HSE06 run on c-indium(III) oxide, N-Si pair (N_O–Si_In), lowest formation energy configuration for each q (remark: an unsure charge correction; not checked against measurements) finished: defect relaxation volume in charge state +4 at E_F = E_VBM = 10.3 Å3, defect relaxation volume in charge state +4 at E_F = E_CBM = 34.1 Å3
r2SCAN run on amorphous In-Ga-O with In:Ga = 1:1, Ga atom (bonded to 5 O; 3.36 Å from the defect) at interstitial H (charge -1; as H on metal; nearest metals Ga at 1.8 Å, In at 2.1 Å, In at 2.3 Å, In at 3.0 Å and Ga at 3.3 Å) (remark: such values missed their lab check; a learned potential made the glass; usually not the lowest form at this charge) finished: ⁷¹Ga quadrupolar coupling constant C_Q = -14.8 MHz, electric field gradient asymmetry parameter = 0.79
r2SCAN on HSE06 geometries run on ferroelectric orthorhombic hafnia, Y-H pair (Y_Hf–H_i), charge +1, spin 1/2, about C1 symmetry, nucleus: Hf with 7 O at 2.05 to 2.22 Å, 2.15 Å from the atom with the most spin (remark: the electron may be partly the host's own; the isotropic part lacks core polarization) finished: ¹⁷⁷Hf isotropic hyperfine parameter a_iso = -19.9 MHz, dipolar ¹⁷⁷Hf hyperfine coupling constant T (A∥ = a_iso + 2T) = 0.59 MHz
r2SCAN+rVV10 run on MgZnSe2 (space group P-4m2), Cd on Mg's site, an ordered alloy finished: Bader charge of the Cd atom in charge state 0 = 0.80 e
LAK ΔSCF on r2SCAN geometries run on TiN(001)/a-ZrO2/TiN(001) (+5.2 O/nm²), Ti atom (bonded to 6 N at 1.78 to 2.40 Å; bonded to the added N; in the electrode's outer plane) at N on O's site (2.0 Å into the amorphous ZrO2 from the electrode's outer plane) in a stack (remark: atoms' shifts narrowly missed their lab check; one small model of the interface) finished: ΔE_B(Ti 2p) relative to the same atom in the defect-free system = -0.45 eV
harmonic transition-state theory on r2SCAN+rVV10//rev-vdW-DF2 run on the reaction Si3H8* + Br* → SiH3SiH2SiH2* + HBr* on Mo/Si-terminated tetragonal MoSi2(110) (remark: the same calculation in rev-vdW-DF2 missed its lab check on barriers; an adsorbate has partly split) finished: log₁₀(k_1/s⁻¹), forward step, per site with θ = 1 for each adsorbed reactant, T = 200 °C = 0.1, log₁₀(k_1/s⁻¹), forward step, per site with θ = 1 for each adsorbed reactant, T = 300 °C = 2.4, log₁₀(k_1/s⁻¹), forward step, per site with θ = 1 for each adsorbed reactant, T = 400 °C = 4.0
PBEsol ΔSCF on HSE06 geometries run on SiO2/4H-SiC(11-20) stack, O atom (bonded to 3 Si at 1.73 to 1.96 Å; 0.4 Å from the defect's centre; 1.1 Å into the 4H-SiC from the interface) at a C vacancy (charge 0; 0.8 Å into the 4H-SiC from the interface) in a stack (remark: atoms' shifts narrowly missed their lab check; one small model of the interface; atoms move off their sites; includes this model's interface dipole) finished: ΔE_B(O 1s) referenced to the average line position inside the a-SiO2 layer without the defect = 0.15 eV, O 1s core-level shift in the initial-state approximation, relative to the average for atoms inside the amorphous SiO2 in the absence of the defect = 1.45 eV, final-state contribution to the O 1s core-level shift relative to the mean line inside defect-free amorphous SiO2 = -1.30 eV
HSE06 ΔSCF on r2SCAN+rVV10 geometries run on bare, unpassivated (10-10) GaN, surface Ga atom (bonded to 3 N, and to Cl of the adsorbate; 0.1 Å below the adsorbate-free surface's top heavy atom; Ga-N 1.84 to 1.95 Å, Ga-adsorbate Cl 2.34 Å; one of 2 alike) beside intact adsorbed TaCl5, surface concentration Γ = 1.01 nm⁻² (remark: its lab check passed, but had no case like this; partly dissociated, with a bond stretched by over 18%; its calibration, in a metal, may not carry over) finished: Ga 2p3/2 core ionization energy (relative to the vacuum level of the surface with no adsorbate, calibrated using one experimental peak) = 1121.82 eV
DD-r2SCAN run on germanium, C-N pair (C_Ge–N_Ge), lowest formation energy configuration for each q finished: trap level E_t − E_v (-/2-) = 0.43 eV, rate of change with pressure of E_T − E_V for the (-1/-2) level = 147 meV/GPa, pressure coefficient of E_C − ε(-1/-2) = -98 meV/GPa
ωB97M-V//ωB97X-D3(BJ) run on gas-phase dissociative electron attachment e⁻ + Ti(OMe)4(OMe2) → Ti(OMe)3(OMe2)⁻ (as loosely held pieces) + OCH3 (remark: not checked against measurements) finished: thermochemical threshold at 0 K = 3.85 eV
LAK with a full core hole on r2SCAN geometries run on amorphous Ga-Zn-O with Ga:Zn = 1:2, O atom (neighbours Ga at 1.84 Å (which has 4 O), Zn at 1.91 Å (3 O), Zn at 1.92 Å (4 O); 3.41 Å from the defect) at an O vacancy (charge +2; the missing O was bonded to 1 Ga and 3 Zn; nearest metals Zn at 2.3 Å, Zn at 2.8 Å, Zn at 3.3 Å, Zn at 3.3 Å and Zn at 3.6 Å), broadened by 1 eV, energy scale aligned to the experimental peak of ZnO (remark: such values missed their lab check; a learned potential made the glass; includes a lasting rearrangement of the glass) finished: O K-edge absorption threshold (taken at a cross-section of 0.25 Mb) = 532.15 eV, intensity-weighted mean energy of the O K-edge absorption (528–548 eV) = 538.73 eV, O K-edge XANES peak energy (peak 1 of 4) = 534.1 eV, position of the 2nd of 4 oxygen K-edge absorption peaks = 538.2 eV, O K-edge absorption peak energy (3rd of 4 peaks) = 543.6 eV, O K-edge XAS peak position (4th of 4 peaks) = 546.9 eV
r2SCAN+rVV10 run on free-standing (101) slab of polar orthorhombic (Pca21) Hf0.5Zr0.5O2 with 16 cation layers, [001] polar axis, Hf and Zr on alternating atomic planes, pristine surfaces (remark: this method missed its lab check; it may have no barrier to the lower form; only metastable) finished: cation interlayer relaxation Δd_9,10 vs. bulk (counted from the P+ surface) = 0.8 %, cation interlayer relaxation Δd_10,11 vs. bulk (counted from the P+ surface) = 1.1 %, cation interlayer relaxation Δd_11,12 vs. bulk (counted from the P+ surface) = 2.0 %, cation interlayer relaxation Δd_12,13 vs. bulk (counted from the P+ surface) = -0.5 %
r2SCAN run on Re at the Σ3 (111)[1-10] symmetric tilt grain boundary of bcc W, lowest-energy site, one solute atom per 0.70 nm² finished: minimum Re-W distance from the solute = 2.48 Å, Bader charge on the Re solute atom = -0.88 e, Voronoi volume V_V of solute Re = 15.7 Å3
ωB97M-V//r2SCAN+rVV10 run on (100) LiF, reaction Li* + F* + Htfac(g) → Li(tfac)* + HF(g) (tfac = trifluoroacetylacetonate) at a top Li atom (originally bonded to 5 F), cell area 1.18 nm² (remark: not checked against measurements) finished: ΔE_uptake of the ligand = 0.80 eV
ωB97M-V/SMD//B3LYP-D4 run on the aqueous cleavage of the Si-Si bond of Si(SiH3)(OH)2-SiH3 (a cluster model of silicon) by HF2⁻, 1 further explicit water, etchant at 1 mol/L, associative path (remark: this method missed its lab check; the vibrations don't confirm a saddle; with so few waters the separated reactants lie too high, so the etchant seems too reactive) finished: electronic energy ΔE of the first TS (formation of the silicon-fluorine bond) with the isolated reactants as zero = -16.3 kJ mol⁻¹
HSE06 on r2SCAN+rVV10 geometries run on Sc,Mo-codoped polar orthorhombic HfO2 (Pca2₁) with 12.5% Sc and 6.25% Mo on the cation sites, relaxed lattice parameters and positions (zero stress), one Hf26Sc4Mo2O64 SQS, no configurational averaging (remark: not checked against measurements) finished: calculated band gap E_g (counting any defect levels) = 3.0 eV